Calculated properties

C15 V$_{2}$Ta was studied in revPBE+D3, where its spin moment of Ta equals 0.00 μB and its spin moment of V equals 0.00 μB.

Within B3LYP, C14 Mn$_{2}$Ta is found to have a spin moment of Ta of 0.06 μB and a spin moment of Mn of 3.62 μB.

Within MS2, monoclinic tantalum(III) chloride (space group C2/m) is found to have a spin moment of Ta of 0.00 μB.

C14 Laves phase Fe$_{2}$Ta was studied in DFT (LDA), where its spin moment of Ta equals 0.04 μB and its spin moment of Fe equals 0.31 μB.